Compound	Case	Functional	Remark	Result
(2×2)-O_fcc/Ir(111) at θ_O = 0.25	Al atom (in AlCl2; bonded to 2 Cl, and to O and Ir of the surface) of reacted AlMeCl2 (split into AlCl2 (on Ir and O) and CH3 (on O)), adsorbed at an areal density of 0.98/nm²	r2SCAN on r2SCAN+rVV10 geometries	other products may be lower	Bader charge of Al (ground state) 2.33 e; Bader charge of Al (with the core hole, counting its charge) 2.07 e; adsorbate's gain of Bader electrons with the core hole (which overstates the charge transfer) 1.07
W at the (10-12)[1-210] symmetric tilt grain boundary of hcp Ru	most compressed Ru substitutional site, solute coverage 1/0.69 nm⁻²	r2SCAN	this method missed its lab check	segregation energy from a substitutional site in bulk Ru (negative if bound) -0.02 eV